Simulation summary

tetragonal molybdenum tetrafluoride (MoF4) (I4/m) | harmonic phonons (r2SCAN+U+rVV10, with PBEsol+U's Born charges) | softest zone-centre optic mode frequency (r²SCAN+U, negative when imaginary) 64 cm^-1 | highest Γ-point phonon frequency without LO-TO splitting (r2SCAN+U) 728 cm^-1 | min ωph(q) over cell-doubling q (r2SCAN+U, < 0 if imaginary) 37 cm^-1 | largest imaginary phonon frequency (r2SCAN+U, reported as negative, 0 if none) 0 cm^-1 | maximum phonon frequency (r2SCAN+U) 744 cm^-1 | centroid of the r2SCAN+U phonon DOS 298 cm^-1
orthorhombic CuBe4O5 (Imma) | harmonic phonons (r2SCAN+U, with PBEsol+U's Born charges) | softest zone-centre optic mode frequency (r²SCAN+U, negative when imaginary) 79 cm^-1 | highest Γ-point phonon frequency without LO-TO splitting (r2SCAN+U) 1071 cm^-1 | min ωph(q) over cell-doubling q (r2SCAN+U, < 0 if imaginary) 29 cm^-1 | largest imaginary phonon frequency (r2SCAN+U, reported as negative, 0 if none) 0 cm^-1 | maximum phonon frequency (r2SCAN+U) 1075 cm^-1 | centroid of the r2SCAN+U phonon DOS 566 cm^-1